Simulation summary

## V2TiReS8 (Pm)
r²SCAN+D3(BJ) results
DOS near EF (about ±0.4 eV): 0.456 states/eV per atom

## W5Co (Cmmm), ε_[100] = -0.75%, uniaxial
PET-OMat-S (machine-learned potential) results
V/N: 15.3 A^3/atom

## ZnSiO3 (Cmcm)
SevenNet-l3i5 (machine-learned potential) results
heat of formation: -1.92 eV/atom
lab value: ZnSiO3 (orthorhombic, Pbca): formation enthalpy -1232 kJ/mol, or -2.554 eV/atom

## Ni2GeSi (P2_1/m), +2% biaxial strain parallel to (001), zero out-of-plane strain
r2SCAN results
nearest-neighbor distance averaged over all atoms: 2.314 angstrom
minimum first-shell distance around Si: 2.283 angstrom
maximum distance from Si to its first-shell neighbors: 2.438 angstrom